Simulation summary

1. gas-phase dissociative electron attachment e⁻ + isoprene → CH2CHCCH2 + CH3⁻, parent molecule: 2-methyl-1,3-butadiene: CCSD(T)//ωB97X-D3(BJ) (remark: not checked against measurements) thermochemical threshold at 0 K 3.86 eV
2. amorphous InGaZnO4, In atom (bonded to 5 O; to 6 O without the defect; 2.87 Å from the defect) at interstitial H (charge -1; as H on metal; nearest metals Zn at 1.7 Å, In at 1.9 Å, Zn at 2.7 Å, In at 2.9 Å and Ga at 3.3 Å): DFT-r2SCAN (remark: such values missed their lab check, which had only other elements; a learned potential made the glass; usually not the lowest form at this charge; includes a lasting rearrangement of the glass) quadrupole coupling constant C_Q of ¹¹⁵In 125 MHz, ηQ 0.81
3. a 6-atom W cluster on monolayer MoS2, lowest form found, unreacted with the surface: r2SCAN+rVV10 (remark: this method missed its lab check; rests on an intact structure that is metastable against reacting with the surface) energy per atom to break the cluster up completely into isolated adatoms on the surface 3.22 eV, E_form per atom (vs. bulk metal) 3.21 eV, Eb/n relative to isolated gas-phase atoms (positive = bound) 5.14 eV, fragmentation energy into adsorbed clusters of 4 and 2 atoms 5.83 eV, fragmentation energy into adsorbed clusters of 3 and 3 atoms 7.22 eV
4. amorphous Cu80C20, melt-quenched: DFT-PBEsol (remark: some light atoms bonded to each other; not fully relaxed; a learned potential made the glass) typical nearest C–C distance 1.34 Å, typical nearest-neighbour distance from C to Cu 1.95 Å, typical nearest Cu–Cu distance 2.41 Å
5. zircon-type ZrSiO4, carbon interstitial migration, path: the lowest for long-range travel along one line, charge +4: DFT-HSE06 (remark: a rival form or path lies close; not checked against measurements) lowest principal value of the elastic dipole difference, saddle point minus orientation-averaged ground state (positive = expansive) -11.6 eV, middle principal value of the elastic dipole difference between the transition state and the orientational average of the ground state, positive for expansion 5.6 eV, ΔP_max, largest principal elastic dipole of the transition state after subtracting the orientation-averaged ground-state dipole (positive for dilatation of the crystal) 10.8 eV
6. GaH(NiPr2)⁺ + H + 2e⁻ channel in electron ionization of gaseous GaH2(NiPr2): B2GP-PLYP-D3(BJ)//ωB97X-D3(BJ) (remark: not checked against measurements) thermochemical threshold at 0 K 9.23 eV
7. RuF5* + Al* -> RuF4* + AlF* on Ru (0001): RPBE//rev-vdW-DF2 (remark: further bonds break past the saddle) Ea relative to separately adsorbed reactants 0.15 eV
8. reaction [Mn(H2O)6]²⁺ + CH2N5⁻ ⇌ [Mn(CH2N5)(H2O)5]⁺ + H2O in aqueous solution, ligand, in any protonation state: 5-aminotetrazolate: PBE0-D3(BJ)/SMD//B3LYP-D4 with no outer waters (remark: the same calculation in ωB97M-V/SMD missed its lab check; the method's mean absolute error on like measurements is 8.8 log units) binding constant expressed as log10 K at 25 °C 5.1
9. alpha-germanium, Nb_{Ge} center, net magnetization 1 μB (q = 0), 2 μB (q = -1): HISS generalized coordinate change ΔQ, charge states 0/-1 1.02 amu^½ Å, maximum ionic displacement between the 0 and -1 charge states 0.03 Å
10. vacant Mo site in free-standing monolayer 2H-MoSe2: r2SCAN+rVV10 with spin–orbit coupling (remark: such values missed their lab check) (-/2-) CTL above the VBM 1.78 eV, (-/2-) CTL below the CBM -0.32 eV, Fermi-level position of the -1/-2 charge-state transition, with the vacuum level as zero -3.70 eV
11. aqueous half-reaction [Cu(NH2OH)2(H2O)4]²⁺ + e⁻ ⇌ [Cu(NH2OH)2(H2O)]⁺ + 3 H2O, ligand, in any protonation state: hydroxylamine: ωB97M-V/C-PCM//B3LYP-D4 with no outer waters and a literature proton hydration energy (remark: the same calculation in ωB97M-V/SMD missed its lab check) standard reduction potential E° versus the standard hydrogen electrode 0.85 V
12. dissociation of adsorbed CpH into adsorbed Cp and H on Al/Co-terminated CoAl(110): RPBE//rev-vdW-DF2 ETS − EIS, with the adsorbed reactant as initial state 0.80 eV, energy of the activated complex relative to the reactant in the gas phase 0.09 eV
13. α-Al2O3(0001) (hydroxylated, bridging OH: 15.3 nm⁻²), loss peak (mostly the O-H stretch of OH bonded to two Al; the lower in wavenumber of 2 such) in the infrared difference spectrum (after less before, reacting groups only, field normal to the surface, 20 cm-1 line width) of the step O-H* + MoOCl4 → O-MoOCl3* + HCl, simulation cell of 1.4 nm²: r2SCAN+rVV10 (remark: such values missed their lab check in r2SCAN+rVV10; the product may have lower forms) harmonic normal-mode frequency 3806 cm⁻¹
14. initially clean diamond(100)-(2×1) with symmetric dimers after adsorption of 15.8 H atoms per nm², cell area 1.01 nm²: r2SCAN+rVV10 (remark: r2SCAN+rVV10's magnetism here may be an artefact; this method missed its lab check on level shifts) highest occupied energy level of the slab with respect to vacuum -4.39 eV, LUMO level of the slab relative to vacuum -0.44 eV
15. TiN(100) (clean surface), tricarbonyl(trimethylenemethane)ruthenium adsorbed on a full inhibitor layer of ethanethiol (bound by EtSH → C2H5S* + ½ H2; 5.0 per nm²), less one molecule per cell,, supercell area of 1.78 nm²: r2SCAN+rVV10 closest O···Ti contact, O of the molecule to Ti of the surface 2.22 Å, Δz of the precursor's Ru from the undisturbed layer's top heavy atom, positive above it 0.6 Å, Bader net charge of the adsorbate -0.06 e
16. P substituting for Sc at the coincidence interface of Al3Sc(111) with two sheets of graphene, substituting on the most compressed Sc site, one solute atom per 0.87 nm², matched at 3:16 surface cells, rotated by 30°, graphene strained by 1.8% and 1.8%: r2SCAN+rVV10 (remark: not checked against measurements; an idealized interface, with no sites tried inside the graphene; the solute relaxes over 1 Å off that site) solute segregation energy, referenced to a substitutional site in bulk Al3Sc (negative values favour segregation) -0.64 eV